Calculations on the ligand transfer O* + POCl3 → O-POCl2* + Cl*, which hands Cl to a top Zn atom (originally bonded to 3 O) on clean (10$\bar{1}$0)-oriented slab of wurtzite ZnO (surface area of 1.34 nm² per cell) with r2SCAN+rVV10 (remark: not checked against measurements) yield an energy of adsorption before the reaction step (negative if bound) of -1.09 eV and an energy of the product relative to the separated reactants of -3.49 eV.
Calculations on V_Si + 4 H near the SiO$_{2}$/Si$_{0.75}$Ge$_{0.25}$(110) interface, Si$_{0.75}$Ge$_{0.25}$ strained to the Si lattice (2.9 angstroms inside the Si$_{0.75}$Ge$_{0.25}$ from interface 1) with HSE06 hybrid DFT (remark: one site in one model) yield a total spin moment in charge state 0 of 0.00 μB.
Calculations on the (Mg$_{\mathrm{Hf}}$–Si$_{\mathrm{Hf}}$) defect complex in ferroelectric orthorhombic hafnium dioxide (charge -3, spin 1/2, about C1 symmetry, nucleus: O with 3 Hf at 2.07 to 2.14 Å, 2.72 Å from the atom with the most spin) with r2SCAN on HSE06 geometries (remark: the electron may be partly the host's own; in a test radical the isotropic part was over 25% off the all-electron value) yield an isotropic ¹⁷O hyperfine constant A$_{iso}$ of -42.5 MHz and an axial component of the ¹⁷O hyperfine tensor, (A∥ − A$_{iso}$)/2 of -3.87 MHz.
With r2SCAN+rVV10, we obtain for a 4-atom Pd cluster on θ-TaN(0001), with a full layer of NH in the places of the next N (lowest form found, unreacted with the surface) (remark: this method missed its lab check; rests on an intact structure that is metastable against reacting with the surface; the program warned about an electronic state; the slab's magnetism may be an artefact; an idealized termination) an energy required to break up into separate 2- and 2-atom clusters on the surface of 2.82 eV.
With optB86b-vdW on r2SCAN geometries, we obtain for Y migration by the vacancy mechanism in HfC in Fm-3m (on Hf's site, paired with a vacancy of Hf) (remark: the same calculation in r2SCAN missed its lab check; a lower path may be missing) an E$_{a}$ for diffusion at constant c$_{v}$ of 4.31 eV.
Calculations on Mg$_{\mathrm{i}}$ in carbon in Fd$\bar{3}$m (net charge -2 e) with DFT (PBEsol) (remark: from a small supercell, whose images affect the defect strongly) yield an on-site spring constant k$_{min}$ of magnesium in the most compliant direction of 22.9 eV/Å², a middle eigenvalue of the on-site force-constant matrix of Mg of 30.2 eV/Å² and a Mg self-force constant along the stiffest principal axis of 43.5 eV/Å².
Calculations on 6-atom iron cluster on an unsupported MoS$_{2}$ monolayer with one out of 16 upper-layer S atoms missing (adsorption only, no surface reaction) with HSE06+D3(BJ)//r2SCAN+rVV10 (remark: the same calculation in r2SCAN+rVV10 missed its lab check; the program warned about an electronic state; the flat form isn't level) yield a heaped or upright form energy, taken relative to the flat-lying form of -0.90 eV.
With harmonic transition-state theory on RPBE//rev-vdW-DF2, we obtain for (CH$_{3}$)$_{3}$CNH$_{2}$* → CH$_{3}$C(CH$_{2}$)(CH$_{3}$)NH$_{2}$* + H* on Mo(110) precovered with 8.0 Cl/nm² (in-plane cell area 1.12 nm²) (remark: the layer rearranges into a higher form than its reference, and a lower one may exist; the barrier may be too high, as the path starts above the reactants' lowest state; may be too fast, as any rise to the separated fragments isn't counted; the reactant is unbound in this method, so this means little) a log10 of the forward rate constant in s⁻¹ at 200 °C of -7.5, a log10 of the forward rate constant in s⁻¹ at 300 °C of -4.2 and a log10 of the forward rate constant in s⁻¹ at 400 °C of -1.8.
With r2SCAN+rVV10, we obtain for the band of the antisymmetric C-H stretch of CH3 bonded to C (6 modes per cell) at the reacting site before the step O-H* + O-SiH2(NHtBu)* → (O)2SiH2* + tBuNH2 (earlier: SiH2(NHtBu)2 binds at O-H and loses NHtBu as tBuNH2) on OH-terminated amorphous InGaZnO$_{4}$ (6.9 OH nm⁻²) (in-plane cell area of 1.2 nm²) (remark: one small patch, and a learned potential made the glass) an average length of the stretching bonds of 1.094 Å and a longitudinal interatomic force constant (Cartesian IFC) of the bond of 29.6 eV/Å².
With optB88-vdW//rev-vdW-DF2, we obtain for the reaction CH3CH(CH)NCHCNC(CH3)CH3* → CH3C(CH3)NCCHN* + CH3CHCH* on Co/Si-terminated CoSi2(110) (remark: the same calculation in rev-vdW-DF2 missed its lab check) an activation energy (E$_{a}$) relative to the adsorbed reactant state of 0.73 eV.
Calculations on wurtzite GaN with Mg on 16.7% of the cation sites and Ti on 16.7% of the cation sites ((0001) film at +2% biaxial strain, one quasi-random Ga32Mg8Ti8N48 cell) with r2SCAN+rVV10 yield a density ρ of 5.032 g/cm3, an effective polar-mode frequency perpendicular to the c-axis of 517 cm-1 and an effective polar phonon frequency (∥ c) of 478 cm-1.
With LAK ΔSCF on r2SCAN geometries, we obtain for an In atom (with a share of the trapped electrons; neighbours O at 2.09, 2.27, 2.30, 2.46 and 2.50 Å; nearest metal In at 2.85 Å; 2.3 Å from the defect) at an O vacancy (charge 0; the missing O was bonded to 3 In and 1 Ga; nearest metals In at 1.7 Å, In at 2.3 Å, Ga at 2.5 Å, Ga at 2.8 Å and In at 2.8 Å) in amorphous indium gallium zinc oxide with an atomic ratio of In:Ga:Zn = 2:3:1 (remark: not checked against measurements; a learned potential made the glass) an In 3d binding energy relative to the average for indium in the defect-free film of -0.53 eV.
Calculations on vacancy-mediated potassium diffusion in zirconium boride in P6/mmm (Zr-substitutional, in a pair with V_Zr, rich limits at Δμ$_{i}$ = 0 or zero vacancy formation energy, whichever is reached first, without other compounds) with RPBE on r2SCAN geometries (remark: the same calculation in r2SCAN missed its lab check; may not be converged with the cell's size; diffusion in real samples may be far faster) yield a diffusion activation energy at the equilibrium vacancy concentration under Zr-rich conditions of 10.19 eV and a diffusion activation energy at the equilibrium vacancy concentration under B-rich conditions of 7.20 eV.
Calculations on the reaction Y-O-H* + TiCl4 → Y-O-TiCl3* + HCl (next cycle's ligand exchange; following O-H* + YCp3 → O-Y(C5H5)2* + CpH and then O-Y(C5H5)2* + H2O → O-Y(C5H5)(OH)* + CpH and then O-Y(C5H5)(OH)* + H2O → O-Y(OH)2* + CpH; the grafted Y is bonded to three O and one OH of the surface) on (101) surface of α-cristobalite SiO$_{2}$ with 4.9 Q³ silanols per nm² (in-plane supercell area of 1.63 nm²) with r2SCAN+rVV10 (remark: a surface group had already gained or lost an atom, unlike in the equation; the starting fragment isn't quite the equation's) yield a pre-reaction HOMO level of the slab relative to E$_{vac}$ of -6.86 eV, a slab LUMO energy relative to vacuum before the reaction step of -1.23 eV and a μ$_{z}$(TS) − μ$_{z}$(initial surface) per cell with z pointing out of the surface of -0.42 e Å.
Calculations on Be on Si's site in 3C-SiC in F-43m (3C polytype, charge -1, spin 1/2, about C3v symmetry, nucleus: Si with 4 C at 1.86 to 1.90 Å, 4.87 Å from the atom with the most spin, mean of 3 alike) with HSE06 hybrid DFT (remark: the isotropic part lacks core polarization) yield an A$_{iso}$(²⁹Si) of -4.99 MHz and a b(²⁹Si) (A∥ = a + 2b) of -1.62 MHz.
Calculations on gaseous BMe2(CH2Ph)⁻ (doublet, rearranged, anion of: (benzyl)dimethylborane) with ωB97X-D3(BJ) (remark: the ion is at best metastable) yield a minimum B-C distance of 1.570 Å.
Calculations on V_O–N complex near the a-Hf$_{0.5}$Zr$_{0.5}$O$_{2}$/a-SiO$_{2}$ interface (distance from interface 1 into the amorphous Hf$_{0.5}$Zr$_{0.5}$O$_{2}$: 1.2 Å) with r2SCAN meta-GGA (remark: one site in one model; a nearby site is lower; a lower state of another sort isn't counted; a lower structure may be missing; not checked against measurements) yield a detachment energy of nitrogen as a free atom when the Fermi level lies at midgap of amorphous Hf$_{0.5}$Zr$_{0.5}$O$_{2}$ of 4.86 eV.
With DFT (PBEsol), we obtain for diffusion of the O vacancy along the Σ13 (510)[001] symmetric tilt grain boundary in rock-salt MgO (charge +2) (remark: the same calculation in r2SCAN missed its lab check; no finite-size charge correction) an activation energy for migration along [001] of 1.40 eV, an activation energy for migration along [1$\bar{5}$0] of 2.15 eV and a migration barrier along the easiest direction, referenced to bulk of -0.68 eV.
Calculations on substitutional Ge on the Ta site in amorphous Ir$_{45}$Ta$_{55}$ (mean of the per-site values) with r2SCAN meta-GGA (remark: not checked against measurements; a learned potential made the glass; some hops end in hardly any well; only 2 sites gave a value; sites were chosen for an easy hop of the host's atom) yield an energy barrier for hopping into an adjacent Ta vacancy of 0.31 eV.
Calculations on an S atom (bonded to H and C, and to Ti of the surface) of intact adsorbed HexSH on hydroxylated anatase TiO$_{2}$(001) at a terminal OH coverage of 4.7 nm⁻² (surface coverage 0.78 nm⁻²) with HSE06 ΔSCF on r2SCAN+rVV10 geometries (remark: its lab check passed, but had no case like this; the real surface's full reconstruction is left out) yield a S 2p3/2 binding energy (referenced to the vacuum level of the adsorbate-free surface, calibrated to one measured line) of 169.04 eV.
Calculations on the reaction Rh(cyclo[CH2CHCHCHCHCH])(MeCp)* → Rh(MeCp)* + cyclo[CH2CHCHCHCHCH]* on Rh(100) with harmonic transition-state theory on r2SCAN+rVV10//rev-vdW-DF2 (remark: the same calculation in rev-vdW-DF2 missed its lab check on barriers; a bond is so stretched that an adsorbate may be little more than its pieces; the barrier may be too low, as DFT didn't follow the whole path) yield a log10 of the forward rate constant in s⁻¹ at 200 °C of 8.9, a log10 of the forward rate constant in s⁻¹ at 300 °C of 9.5 and a log10 of the forward rate constant in s⁻¹ at 400 °C of 9.9.
With RPBE on r2SCAN geometries, we obtain for vacancy-mediated potassium diffusion in tantalum heminitride in P$\bar{3}$1m (replacing tantalum, with a tantalum-site vacancy as its partner) (remark: not checked against measurements) a vacancy–solute binding energy, positive for attraction of 1.45 eV.
Calculations on the reaction Al(CH3)2(Cp)* → Al(CH3)(Cp)* + CH3* on Al-terminated Ni2Al3(10-11) with r2SCAN+rVV10//rev-vdW-DF2 (remark: the same calculation in rev-vdW-DF2 missed its lab check; an adsorbate's ring lies on the surface, and has nearly left its metal) yield an activation energy (E$_{a}$) relative to the adsorbed reactant state of 0.48 eV.
Calculations on an O atom (neighbours Zn at 1.85 Å (which has 3 O), Zn at 1.93 Å (4 O), In at 2.07 Å (5 O); 3.37 Å from the defect) at an O vacancy (charge +2; the missing O was bonded to 1 Ga and 3 Zn; nearest metals Zn at 2.3 Å, Zn at 2.4 Å, Zn at 2.6 Å, Ga at 3.0 Å and Zn at 3.4 Å) in amorphous indium gallium zinc oxide with an atomic ratio of In:Ga:Zn = 2:1:3 with r2SCAN meta-GGA (remark: not checked against measurements; a learned potential made the glass; without the cell's charged background, about 0.2 eV higher per unit of positive charge; with the core hole its sign may differ) yield an O 1s binding energy shift in the initial-state approximation, relative to the O mean in the pristine film of 0.30 eV and an initial-state O 1s core-level shift (CLS) from the same atom's binding energy in the pristine structure of 0.49 eV.